Computed values

GdPt3Ge (P4mm) by HISS → shear sound speed (polycrystalline) 2.052 km/s, θD^el 257.9 K
ZnSnCl6 (P3) by PET-MAD-S 1.6+D3(BJ) (machine-learned potential) → shear sound speed (polycrystalline) 1.739 km/s, θD^el 202.8 K
Hg2Cd2S2TeSe (P1) by Stillinger-Weber (force field) → shear sound speed (polycrystalline) 1.907 km/s, θD^el 209.7 K
GaBP2 (P-4m2) by optB88-vdW → shear sound speed (polycrystalline) 4.661 km/s, θD^el 603.7 K
PdNiCuSb (Pmmm) by DFT (LDA) → shear sound speed (polycrystalline) 2.128 km/s, θD^el 298.5 K
SrCuZnAs2 (F222), F222 order by PET-OMAD-S (machine-learned potential) → shear sound speed (polycrystalline) 1.945 km/s, θD^el 240.4 K
YAgAl (Pnma) by DFT-PBEsol → shear sound speed (polycrystalline) 2.706 km/s, θD^el 326.4 K
Ir2HgGa (P42/mmc) by PET-OMAD-S (machine-learned potential) → shear sound speed (polycrystalline) 1.886 km/s, θD^el 254.9 K
Cs3KAg2As2 (Pm), on the lattice of Cs3KAg2P2 by DFT-HSE06 → shear sound speed (polycrystalline) 1.298 km/s, θD^el 133.6 K
CoNi12Au3 (P4/mmm), on the lattice of CoNi12Cu3 by DFT-r2SCAN → shear sound speed (polycrystalline) 3.001 km/s, θD^el 455.9 K
Cu2GeS3 (Cm), Cm order by PET-MAD-S 1.6 (machine-learned potential) → shear sound speed (polycrystalline) 2.365 km/s, θD^el 299.2 K; vs observed: Cu2GeS3 (Cc): Debye temperature 254 K (300 K)
Ba2PtNiSb2 (P-6m2) by DFT-PBEsol → shear sound speed (polycrystalline) 1.789 km/s, θD^el 196.4 K
hcp Y (P63/mmc) by DFT-PBEsol → shear sound speed (polycrystalline) 2.399 km/s, θD^el 251.2 K; vs observed: transverse speed of sound 2.4 km/s, Debye temperature 219 K (hcp, 298 K, diffraction, X-ray Debye-Waller factors)
YAg (Cmcm) by HSE12s → shear sound speed (polycrystalline) 1.568 km/s, θD^el 179.7 K
NbCo3NiAg (Cc) by MACE-MPA-0 (machine-learned potential) → shear sound speed (polycrystalline) 3.044 km/s, θD^el 433.0 K
TiCrSb (Pnma) by DFT-r2SCAN (remark: doubtful) → shear sound speed (polycrystalline) 2.612 km/s, θD^el 329.3 K
MnTaMoIr (P-43m) by DFT-PBEsol → shear sound speed (polycrystalline) 2.481 km/s, θD^el 337.9 K
UFe5Si3 (P4/mmm) by DFT-PBEsol (remark: doubtful) → shear sound speed (polycrystalline) 3.728 km/s, θD^el 532.1 K
CaMgV2O7 (C2) by DFT-PBEsol → shear sound speed (polycrystalline) 3.073 km/s, θD^el 435.0 K
Sr3PbH2 (Cmcm) by DFT-r2SCAN → shear sound speed (polycrystalline) 2.025 km/s, θD^el 221.1 K
Cu2ZnSnSe2Te2 (P1), P1 order with 50% unlike pairs by PET-OMat-S (machine-learned potential) → shear sound speed (polycrystalline) 1.701 km/s, θD^el 190.4 K
CoPd3Sn4 (P-3m1) by DFT-r2SCAN (remark: doubtful) → shear sound speed (polycrystalline) 2.207 km/s, θD^el 275.3 K
ScNbO4 (Cmmm) by DFT (LDA) → shear sound speed (polycrystalline) 4.387 km/s, θD^el 647.7 K
TiPdNi2Ge2 (P4mm) by DFT-HSE06 → shear sound speed (polycrystalline) 2.468 km/s, θD^el 343.9 K
NpSbS (P4/nmm) by DFT-PBEsol → shear sound speed (polycrystalline) 2.388 km/s, θD^el 280.5 K
Ni3FePt4 (P4/mmm) by DFT-PBEsol → shear sound speed (polycrystalline) 2.559 km/s, θD^el 362.6 K
Ba3Al2GeSi (C2/c) by PET-OMat-S (machine-learned potential) → shear sound speed (polycrystalline) 2.118 km/s, θD^el 220.5 K
CoRuNi2 (Pm) by PET-OMat-S (machine-learned potential) → shear sound speed (polycrystalline) 3.229 km/s, θD^el 472.7 K
In3S4 (C2/m) by DFT-PBEsol → shear sound speed (polycrystalline) 2.200 km/s, θD^el 258.6 K
CrRh6Ru (P4/mmm) by DFT-PBEsol → shear sound speed (polycrystalline) 3.873 km/s, θD^el 539.8 K
MoP2 (Cmc2_1) by DFT-PBEsol → shear sound speed (polycrystalline) 4.726 km/s, θD^el 639.9 K
Hf3W (Immm) by DFT-r2SCAN → shear sound speed (polycrystalline) 2.034 km/s, θD^el 247.3 K